[DFT (PBEsol)] C3 Cr1 Si1 Ta1 (P3m1): min. optical phonon freq. at Γ (imag. as negative) = 88.94 1/cm
[LAK] CsAlH2 (Cmcm) (remark: doubtful: it includes the strain energy of another functional's geometry): heat of formation = -0.3 eV per atom
[hybrid DFT (HSE06)] Ga2Se2Te (I41md): calculated lowest direct bandgap = 2.647 eV
[DFT (PBEsol)] calcium zirconate (CaZrO3) (R3c): C13 = 98.51 GPa, C33 = 197.5 GPa, C44 = 75.86 GPa, ν_VRH = 0.290, polycrystalline P-wave velocity = 7.483 km/s, aggregate shear-wave velocity V_S = 4.073 km/s